PBE+D3(BJ) gives the (100) face of Ga₂AlAs₂Sb in I4̄m2 (film thickness 6.3 Å) an ionization potential of 4.79 eV.
r2SCAN+D4 gives a sheet of MgCdI4 in C2/m (4 layers) an ionization potential of 6.63 eV.
HSE06@PBE gives the (110) face of cubic GaN (film thickness 4.8 Å) an ionization potential of 6.45 eV. Experimentally, GaN (P63mc) has an ionisation energy of 7.5 eV (p-type; sum of electron affinity and band gap).
PBEsol+D3(BJ) predicts that the (100) face of ordered Hg₀.₅Zn₀.₅F₂ in Cmmm (film thickness 10.5 Å) has an ionization potential of 7.43 eV.